Computed values

uncovered (0001) face of ruthenium, surface Ru atom (bonded to 9 Ru, and to 2 C of the adsorbate; level with the adsorbate-free surface's top heavy atom) beside intact adsorbed HfCp2Me2, adsorbed at an areal density of 0.99/nm² / r2SCAN on r2SCAN+rVV10 geometries (remark: partly dissociated, with a bond stretched by over 18%) / ground-state q$_{Bader}$(Ru) 0.09 e / QTAIM charge of Ru in the presence of the core hole, including the hole's charge -0.20 e
OH-terminated α-cristobalite SiO$_{2}$(101) bearing 4.9 single Si–OH groups per square nanometer, Ru atom (in CHO2Ru; bonded to 2 O, and to 2 O of the surface) of the adsorbed product of the step O-Ru(C5H5)* + HCOOH → O-Ru(O2CH)* + CpH (earlier: RuCp2 binds at O-H and loses Cp as CpH), adsorbed at an areal density of 0.61/nm² / r2SCAN on r2SCAN+rVV10 geometries (remark: the product may have lower forms) / ground-state q$_{Bader}$(Ru) 1.10 e / QTAIM charge of Ru in the presence of the core hole, including the hole's charge 1.15 e / Ru local magnetic moment (spin part, ground state) 1.74 Bohr magnetons / local spin magnetic moment on Ru in the core-hole state 1.36 Bohr magnetons / screening electrons gained by the adsorbate with the core hole (Bader count, which overstates charge transfer) 0.61
clean RuAl(110) surface, surface Ru atom (bonded to H, 6 Al and 4 Ru, and to C of the adsorbate; 0.1 Å above the adsorbate-free surface's top heavy atom) beside intact adsorbed CoCp2, adsorbed at an areal density of 1.00/nm² / r2SCAN on r2SCAN+rVV10 geometries (remark: partly dissociated, with a bond stretched by over 18%; may be in another magnetic state; at best metastable, as a reacted form is lower) / ground-state q$_{Bader}$(Ru) -1.56 e / QTAIM charge of Ru in the presence of the core hole, including the hole's charge -1.45 e